First-principles data

Crystal  Case  Theory  Remark  ΔE_rxn per molecule (vs uncoated surface + gas, negative if favourable) [eV]  Energy change per unit area on reaction of the gas with the uncoated surface (negative if energy is released) [eV/nm²]
pristine m-HfO2(001)  ordered monolayer of the phosphonic acid C2H7O3P (R-PO(OH)2 → RPO3H* + H*, R = ethyl, H* on a surface anion), 2.53 molecules per nm², 2 per cell  rev-vdW-DF2  not checked against measurements; protons moved, so the layer isn't quite the equation's product; includes a rearrangement of the surface  -3.92  -9.9